DFT results

At the r2SCAN level, an In atom (bonded to 6 O; 3.42 Å from the defect) at interstitial H (charge -1; as H on metal; nearest metals Zn at 1.7 Å, In at 1.8 Å, Zn at 2.9 Å, Ga at 3.2 Å and In at 3.4 Å) in a-InGaZnO4 obtained at a quenching rate of 270 K ps⁻¹ (remark: not checked against measurements; a learned potential made the glass; usually not the lowest form at this charge; includes a lasting rearrangement of the glass; without the cell's charged background, about 0.2 eV higher per unit of positive charge; with the core hole its sign may differ) shows an In 1s XPS binding energy shift (initial-state approximation) referenced to the mean of all In sites in the defect-free film of 0.41 eV and an initial-state chemical shift of the In 1s XPS binding energy from the same atom's defect-free value of -0.08 eV.

According to r²SCAN molecular dynamics, one impact of a neutral 25 eV Ar atom on a-SiO2 surface at a free OH coverage of 1.4 per nm² (incident along the normal, aimed at a point 0.1 Å from the middle of the widest gap between the top atoms, on a line that passes 0.78 Å from O 3.4 Å below the top and 1.48 Å from Si 3.7 Å below the top, slab at 0 K, depths below the host's highest atom, negative above it) (remark: one trajectory, not a mean; a learned potential made the glass) has a depth of the projectile at t = 1.2 fs of -0.57 Å, a depth of the projectile at t = 7.1 fs of 0.08 Å, a depth of the projectile at t = 13 fs of 0.72 Å, a depth of the projectile at t = 19.1 fs of 1.37 Å, a depth of the projectile at t = 25.6 fs of 2.01 Å and a depth of the projectile at t = 27.1 fs of 2.13 Å.

At the r2SCAN level, the point defect Re_Hf in monoclinic HfO2 (spin-polarized, total moment 2 μB at charge state -1 and 3 μB at charge state -2) (remark: a lower electronic state was found; one charge is never the lowest (negative U); the spin is unsure; such values missed their lab check) shows a Franck–Condon relaxation energy in charge state -1 after a vertical transition from charge state -2 of 2.13 eV.

At the transition-state theory on rev-vdW-DF2//r²SCAN+rVV10 level, (cyclopentadienyl)tris(dimethylamido)hafnium adsorbed on a full inhibitor layer of diethyl sulfide (bound by Et2S → C2H5S* + C2H5*; 2.5 per nm²), less one molecule per cell, on clean ruthenium (0001) surface (in-plane cell area 1.57 nm², pressure of the gas 10 Pa) (remark: not checked against measurements; with estimated vibrations) shows a log10 of the fractional coverage of physisorbed or chemisorbed intact molecules in equilibrium with the gas at 250 °C, not counting reactions of -4.5.